First-principles data

Ni4ZrScB4C2 [P4mm], spin-orbit: if heavy
functional: anisotropic Eliashberg theory in r2SCAN
superconducting temperature by anisotropic Eliashberg theory in r2SCAN, with any correction for spin-orbit coupling: 8.1 K

Mn5Si3-type Ti5Si3, spin-orbit: if heavy
functional: anisotropic Eliashberg theory in r2SCAN
superconducting temperature by anisotropic Eliashberg theory in r2SCAN, with any correction for spin-orbit coupling: 0.0 K